DFT-r2SCAN predicts that a Ga atom (neighbours O at 1.80, 1.85, 1.88 and 1.97 Å; nearest metal Zn at 2.94 Å; 4.08 Å from the defect) at an O vacancy (charge +1; the missing O was bonded to 2 In, 1 Ga and 1 Zn; nearest metals Ga at 1.8 Å, Zn at 2.3 Å, In at 2.4 Å, In at 3.1 Å and Ga at 3.7 Å) in amorphous InGaZnO4 of low density (5.24 g/cm³) (remark: a learned potential made the glass; this form is never the stable one in HSE06) has a net s spin on the atom (in its PAW sphere) of 0.005 electrons, a net p spin on the atom (in its PAW sphere) of 0.005 electrons and a net d spin on the atom (in its PAW sphere) of 0.002 electrons.